Simulation summary

DFT-PBEsol gives Mo2Co3RhCu2 (C222) (remark: doubtful: it relaxed to a cell whose proportions differ from the given one's by over 8%) an enthalpy of formation of 0.0 eV atom⁻¹.
DFT-HSE06 predicts that the (100) Mo₄Nb₂W surface (Fmm2, no. 42) (7.9 Å film) has a theoretical electronic band gap of 0.0 eV.
DFT-HSE06 predicts that Al₂Au₄CuMg (R3̄m, no. 166) has a theoretical electronic band gap of 0.0 eV.
DFT-r2SCAN predicts that the (112̄0) HLuTe surface (P6̄m2, no. 187) (3.9 Å film) has an ionisation energy of 5.9 eV.
PBEsol+DMFT predicts that Ca₂PtRh₃ (R3̄m, no. 166) has a max. long-lived d moment (PM state) of 0.117 μB and a maximum equal-time d-shell moment of 1.169 μB.
optB88-vdW gives neutral Cᵢ in Al₆NbW (C2/m, no. 12) (24-atom cell, from the pure elements) (remark: doubtful: it includes the strain energy of another functional's geometry) an E_f of 1.9 eV.
DFT-r2SCAN gives the (100) CaGePdZn₂ surface (Imm2, no. 44) (8.3 Å film) a specific surface energy of 1.0 J/m^2.
DFT (LDA) predicts that a nanosheet of S₂Se₂SnZr (Pmn2₁, no. 31) (2 layers) has an electron affinity (EA) of 6.4 eV.
PBEsol+SOC predicts that Rh substituting for Zr in cubic BaZrO3 (Pm-3m) (1 in 7) (remark: doubtful: the moment doesn't fit the electron count, so bands are partly filled on this k-mesh) has a total spin magnetic moment of the cell of 0.529 μB, a maximum local spin moment of 0.290 μB and a maximum magnitude of the site-projected orbital moment of 0.365 μB.
Experiment gives ZrO2 (phase not stated) an electron affinity of 2.4 eV. DFT-r2SCAN predicts that the (001) monoclinic zirconium oxide surface (7.8 Å film) has an electron affinity (EA) of 3.1 eV.
DFT-r2SCAN predicts that Sn_Sb (next to 2 Se and 4 Te) in Ge₂Sb₂SeTe₄ (Cm, no. 8) (1 in 8) has a theoretical E_LUMO − E_HOMO of 0.000 eV.
DFT-r2SCAN gives As₂In₃P (Cmc2₁, no. 36) an average distance from As to its 4 nearest neighbors of 2.642 Å.
DFT-PBEsol gives CaSSeY (R3m, no. 160) (remark: without LO-TO splitting) a highest Γ-point phonon frequency of 281 cm⁻¹.
DFT-PBEsol gives the (010) Ba₃O₆Tc surface (C2/m, no. 12) (6.0 Å film) a theoretical electronic band gap of 0.0 eV.
DFT (LDA) predicts that the (101) CrMo₄Nb surface (P4/mmm, no. 123) (11.8 Å film) has a density of electronic states g(E) within roughly 0.2 eV on either side of the Fermi level of 0.812 states/eV per atom.
DFT-r2SCAN predicts that neutral V_Mg in MgNOSc (P4/mmm, no. 123) (32-atom cell, from the pure elements) has an E_f of 6.1 eV.